Compound	System	Method	Remark	Net Mo growth per cycle (400 °C) [atoms/nm²]
Mo(110) surface under thermal ALD of Mo with Mo(C6H6)(CO)3, O2 and NH3 supplied in turn	doses: 10 Pa for 2 s then 100 Pa for 10 s then 100 Pa for 10 s, with 5 s purges	a mean-field microkinetic model on rev-vdW-DF2 (worse than guessing on published processes)	this model missed its lab check; the model has no sink for the precursor's carbon, so any that stays limits growth; saturation is unsure, as dense layers rebuild the surface; unlimited, CVD-like growth from an endless supply of gas, with solid C favoured; the precursor alone deposits more if its residues can form a compound	70